Computed values

Within RPBE, Ru at the (221)[1-10] Σ9 STGB of fcc Cu (1.3 solute atoms/nm²) (remark: the same calculation in r2SCAN missed its lab check; the solute's site lies off the boundary plane) is found to have a segregation energy at the most favorable segregation site, referenced to the lowest-energy bulk Cu site (negative means segregation is favorable) of 0.03 eV.